{"formula": "interstitial C at the Σ11 (113)[1-10] symmetric tilt grain boundary in fluorite CoSi2", "case": "1.07 solute atoms per nm²", "xc": "RPBE", "remark": "not checked against measurements", "segregation energy from the same sort of site in bulk CoSi2 (negative if bound) (most stable site) [eV]": -0.92}